Computed values

Bi₄O₈TeY₂ (P4₂/mcm, No. 132) by r2SCAN+rVV10 => formation enthalpy -2.05 eV/atom
F₄Sn (I4/mmm, No. 139) by TASK => calculated bandgap energy 5.49 eV
Ti3W2NiCu3 (Cmcm) by DFT-r2SCAN => mean formation energy of a set of vacancies 2.11 eV
Al₅As₄LiS₂ (Pmc2₁, No. 26) by r2SCAN+rVV10 => magnetization M 0.00 Bohr magnetons per atom
NbTc₄Ti₃ (I4/mmm, No. 139), (114) facet by DFT-r2SCAN => specific surface energy 2.75 J/m^2
AuGaO₂ (P6₃/mmc, No. 194), (101̄0) facet by DFT-r2SCAN => ionization energy 5.06 eV
rock-salt MnO by DFT-HSE06 => calculated bandgap energy 2.94 eV [measured: band gap = 3.6 eV (298 K)]
KY4Ge5 (Cmcm) by DFT-r2SCAN => formation enthalpy -0.81 eV/atom
Al₄Cu₂Ga₂S₉Te (P1, No. 1) by DD-r2SCANH with spin-orbit coupling => difference between the lowest direct and fundamental band gaps (E_dir − E_g) in DD-r2SCANH 0.00 eV
SeTaTe (P3̄m1, No. 164) by DFT-PBEsol => K_0 34 GPa
CsNO2 (P42/ncm) by DFT-r2SCAN => crystallographic density D_x 3.74 g/cm³, cohesive energy 3.77 eV/atom [measured: CsNO2 (cubic, Pm-3m): density = 3.5 g/cm³]
Hf₄Te₅Tl (P6̄m2, No. 187) by r2SCAN+rVV10 => crystallographic density D_x 10.18 g/cm³, cohesive energy 4.92 eV/atom, D(E_F) 0.35 per eV per atom